Computed values

c-boron nitride, Si-vacancy pair (Si_B–v_N), charge -1, spin 1/2, about C1 symmetry, nucleus: B with 4 N at 1.55 to 1.57 Å, 2.48 Å from the atom with the most spin
functional: PBEsol on HSE06 geometries
¹¹B Fermi contact term A_iso: 12.6 MHz
b(¹¹B) (A∥ = a + 2b): 1.90 MHz
¹¹B nuclear quadrupole coupling eQV_zz/h: -0.13 MHz
atomic spin population (Voronoi partitioning): 0.016 electrons